{"compound": "the reaction MoO2(acac)* → MoO2* + acac* on Mo(321)", "system": "acac: acetylacetonate", "method": "rev-vdW-DF2", "remark": "this method missed its lab check; a lower path, on which other bonds change too, may exist; a much lower path may exist", "activation energy (Ea) relative to the adsorbed reactant state [eV]": 1.82}
{"compound": "decomposition of surface-bound SiCl2 to surface-bound SiCl and Cl on Ru(0001) with 15.7 coadsorbed Si atoms per nm²", "system": "slab area 1.02 × 10⁻¹⁴ cm² per cell", "method": "optB88-vdW//rev-vdW-DF2", "remark": "the same calculation in rev-vdW-DF2 missed its lab check on clean surfaces' barriers; the layer is metastable", "activation energy (Ea) relative to the adsorbed reactant state [eV]": 0.31, "reverse barrier height, Eb,rev, from products at infinite separation on the surface [eV]": 0.44, "TS energy vs. gas-phase reactant [eV]": -1.75, "TS energy shift, covered minus clean surface, gas-referenced [eV]": 1.42}